Simulation summary

tetragonal rutile stannic oxide, ruthenium atom occupying a tin lattice site, most favourable atomic arrangement for each defect charge; r2SCAN (remark: the supercell may bias an open shell's anisotropy; not checked against measurements); dE_f/dε for biaxial strain in the (001) plane, tension positive, q = 0: 81 meV/%; strain coefficient of the formation energy for uniaxial stress along [100], tension positive, charge state q = 0: 16 meV/%
alpha-quartz silicon dioxide, nitrogen in an interstitial position, most favourable atomic arrangement for each defect charge; DD-r2SCAN (remark: the supercell may bias an open shell's anisotropy; not checked against measurements); dE_f/dε for biaxial strain in the (001) plane, tension positive, q = 0: -53 meV/%; lowest slope of formation energy vs. tensile strain among defect orientations, uniaxial stress along [100], charge 0: -40 meV/%; rate of change of the formation energy with uniaxial-stress tensile strain along [100], q = 0, highest value over orientations: -4 meV/%
argutite (germanium oxide), nickel atom occupying a germanium lattice site, most favourable atomic arrangement for each defect charge; DD-r2SCAN (remark: the supercell may bias an open shell's anisotropy; not checked against measurements); rate of change of the formation energy with equibiaxial tensile strain in (001), charge -1, Fermi level at the top of the valence band: -100 meV/%; formation energy strain slope, uniaxial tension ∥ [100], q = -1, EF − E_VBM = 0: -26 meV/%
monoclinic gallia, copper atom occupying a gallium lattice site, most favourable atomic arrangement for each defect charge; HSE06 (remark: the supercell may bias an open shell's anisotropy; not checked against measurements); dE_f/dε for biaxial strain in the (001) plane, tension positive, q = 0: 19 meV/%; strain coefficient of the formation energy for uniaxial stress along [100], tension positive, charge state q = 0: 6 meV/%
zircon-type hafnium orthosilicate, oxygen–hafnium divacancy, most favourable atomic arrangement for each defect charge; r2SCAN (remark: the supercell may bias an open shell's anisotropy; not checked against measurements); rate of change of the formation energy with equibiaxial tensile strain in (001), charge -3, Fermi level at the top of the valence band: -88 meV/%; dE_f/dε for uniaxial stress ∥ [100] (ε > 0 in tension, q = -3, EF = E_VBM, min. over orientations): -54 meV/%; max. dE_f/dε over orientations (uniaxial stress ∥ [100], tensile ε > 0, q = -3, EF = E_VBM): -30 meV/%
monoclinic ZrO2 (space group P21/c), Ni on Zr's site, in its lowest form at each charge; HSE06 (remark: the supercell may bias an open shell's anisotropy; not checked against measurements); rate of change of the formation energy with equibiaxial tensile strain in (001), charge -1, Fermi level at the top of the valence band: 57 meV/%; formation energy strain slope, uniaxial tension ∥ [100], q = -1, EF − E_VBM = 0: -20 meV/%
alpha-Al2O3 (space group R-3c), interstitial Co, in its lowest form at each charge; HSE06 (remark: the supercell may bias an open shell's anisotropy; not checked against measurements); rate of change of the formation energy with equibiaxial tensile strain in (001), charge +2, Fermi level at the top of the valence band: 2 meV/%; formation energy strain slope, uniaxial tension ∥ [100], q = +2, EF − E_VBM = 0: 1 meV/%
c-indium sesquioxide, technetium atom occupying an indium lattice site, most favourable atomic arrangement for each defect charge; r2SCAN (remark: the supercell may bias an open shell's anisotropy; not checked against measurements); rate of change of the formation energy with equibiaxial tensile strain in (001), charge +1, Fermi level at the top of the valence band: 48 meV/%; dE_f/dε for uniaxial stress ∥ [110] (ε > 0 in tension, q = +1, EF = E_VBM, min. over orientations): 12 meV/%; max. dE_f/dε over orientations (uniaxial stress ∥ [110], tensile ε > 0, q = +1, EF = E_VBM): 21 meV/%
cubic yttrium(III) oxide, hydrogen in an interstitial position neighboring a fluorine atom occupying an oxygen lattice site, most favourable atomic arrangement for each defect charge; HSE06 (remark: the supercell may bias an open shell's anisotropy; not checked against measurements); minimum dE_f/dε over defect orientations for biaxial tensile strain in the (001) plane, q = -1, EF at the VBM: -74 meV/%; max. slope of formation energy vs. (001) biaxial tensile strain across orientational variants of the defect, q = -1, EF = VBM: -46 meV/%; dE_f/dε for uniaxial stress ∥ [110] (ε > 0 in tension, q = -1, EF = E_VBM, min. over orientations): -40 meV/%; max. dE_f/dε over orientations (uniaxial stress ∥ [110], tensile ε > 0, q = -1, EF = E_VBM): 3 meV/%
fluorite calcium difluoride, hydrogen in an interstitial position neighboring a fluorine self-interstitial, most favourable atomic arrangement for each defect charge; DD-r2SCAN (remark: the supercell may bias an open shell's anisotropy; not checked against measurements); minimum dE_f/dε over defect orientations for biaxial tensile strain in the (001) plane, q = +1, EF at the VBM: -133 meV/%; max. slope of formation energy vs. (001) biaxial tensile strain across orientational variants of the defect, q = +1, EF = VBM: -98 meV/%; dE_f/dε for uniaxial stress ∥ [110] (ε > 0 in tension, q = +1, EF = E_VBM, min. over orientations): -83 meV/%; max. dE_f/dε over orientations (uniaxial stress ∥ [110], tensile ε > 0, q = +1, EF = E_VBM): 9 meV/%
HfZrO4 (space group Pc), Mg on Hf's site next to N on O's site, an ordered alloy, in its lowest form at each charge; r2SCAN (remark: the supercell may bias an open shell's anisotropy; not checked against measurements); rate of change of the formation energy with equibiaxial tensile strain in (001), charge +2, Fermi level at the top of the valence band: -53 meV/%; formation energy strain slope, uniaxial tension ∥ [100], q = +2, EF − E_VBM = 0: -12 meV/%
β-trisilicon tetranitride (space group P6₃/m), silver atom occupying a silicon lattice site, most favourable atomic arrangement for each defect charge; r2SCAN (remark: the supercell may bias an open shell's anisotropy; not checked against measurements); rate of change of the formation energy with equibiaxial tensile strain in (001), charge -2, Fermi level at the top of the valence band: -330 meV/%; dE_f/dε for uniaxial stress ∥ [100] (ε > 0 in tension, q = -2, EF = E_VBM, min. over orientations): -156 meV/%; max. dE_f/dε over orientations (uniaxial stress ∥ [100], tensile ε > 0, q = -2, EF = E_VBM): -15 meV/%
sinoite (disilicon dinitride oxide), titanium atom occupying a silicon lattice site, most favourable atomic arrangement for each defect charge; DD-r2SCAN (remark: the supercell may bias an open shell's anisotropy; not checked against measurements); rate of change of the formation energy with equibiaxial tensile strain in (001), charge -1, Fermi level at the top of the valence band: -237 meV/%; formation energy strain slope, uniaxial tension ∥ [100], q = -1, EF − E_VBM = 0: -139 meV/%
indium gallium zinc oxide (space group P2/m), lithium atom occupying a zinc lattice site neighboring a lithium atom occupying a zinc lattice site, ordered cation sublattice, most stable configuration taken separately for each charge state; DD-r2SCAN (remark: the supercell may bias an open shell's anisotropy; not checked against measurements); rate of change of the formation energy with equibiaxial tensile strain in (001), charge -1, Fermi level at the top of the valence band: -14 meV/%; formation energy strain slope, uniaxial tension ∥ [100], q = -1, EF − E_VBM = 0: -6 meV/%
m-hafnium dioxide, oxygen divacancy, most favourable atomic arrangement for each defect charge; HSE06 (remark: the supercell may bias an open shell's anisotropy; not checked against measurements); rate of change of the formation energy with equibiaxial tensile strain in (001), charge +1, Fermi level at the top of the valence band: 43 meV/%; formation energy strain slope, uniaxial tension ∥ [100], q = +1, EF − E_VBM = 0: 31 meV/%
hexagonal La2O3 (space group P-3m1), N on O's site next to N on O's site, in its lowest form at each charge; DD-r2SCAN (remark: the supercell may bias an open shell's anisotropy; not checked against measurements); rate of change of the formation energy with equibiaxial tensile strain in (001), charge +3, Fermi level at the top of the valence band: 20 meV/%; dE_f/dε for uniaxial stress ∥ [100] (ε > 0 in tension, q = +3, EF = E_VBM, min. over orientations): -35 meV/%; max. dE_f/dε over orientations (uniaxial stress ∥ [100], tensile ε > 0, q = +3, EF = E_VBM): 73 meV/%